Simulation summary

With HSE06+D3, we obtain for CSe$_2$ (space group P4$_2$/mnm, tetragonal) (at a pressure of 2 GPa) a lowest optical-branch frequency at the BZ center (negative for an imaginary mode) of 39.49 cm-1.
Calculations on Nb2GeAs3 (space group P-4m2) with PBEsol yield a lowest optical-branch frequency at the BZ center (negative for an imaginary mode) of 115.4 cm-1.
Calculations on Gd$_6$As$_2$P$_3$Te (space group C2/m, monoclinic) with MACE-MPA-0 (machine-learned potential) yield a lowest optical-branch frequency at the BZ center (negative for an imaginary mode) of 60.29 cm-1.
Calculations on ZrScNi7 (space group Cm) with SevenNet-l3i5 (machine-learned potential) yield a lowest optical-branch frequency at the BZ center (negative for an imaginary mode) of 102.5 cm-1.
Calculations on LaAlHfO5 (space group C2/c) with MACE-MPA-0 (machine-learned potential) yield a lowest optical-branch frequency at the BZ center (negative for an imaginary mode) of 53.08 cm-1.
Calculations on V4Mo (space group R-3m) with PET-OMat-S (machine-learned potential) yield a lowest optical-branch frequency at the BZ center (negative for an imaginary mode) of 177.2 cm-1.
Calculations on CrPd$_2$Au$_6$ (space group C2/m, monoclinic) with MACE-MPA-0 (machine-learned potential) yield a lowest optical-branch frequency at the BZ center (negative for an imaginary mode) of 69.46 cm-1.
With PET-OMat-S (machine-learned potential), we obtain for Ba$_2$TiBiSe$_6$ (space group R-3, rhombohedral) a lowest optical-branch frequency at the BZ center (negative for an imaginary mode) of -79.87 cm-1.
With SevenNet-0 (machine-learned potential), we obtain for Co$_3$CuIn$_2$ (space group P3m1, trigonal) a lowest optical-branch frequency at the BZ center (negative for an imaginary mode) of 48.40 cm-1.
Calculations on ScIr$_2$Ga$_4$ (space group R-3m, rhombohedral) with PBEsol yield a lowest optical-branch frequency at the BZ center (negative for an imaginary mode) of 70.76 cm-1.
With MACE-MPA-0 (machine-learned potential), we obtain for Ca$_3$NiO$_4$ (space group R-3c, rhombohedral) a lowest optical-branch frequency at the BZ center (negative for an imaginary mode) of 45.72 cm-1.
With MACE-MPA-0 (machine-learned potential), we obtain for LaRuPbSi (space group P2$_1$/m, monoclinic) a lowest optical-branch frequency at the BZ center (negative for an imaginary mode) of 49.72 cm-1.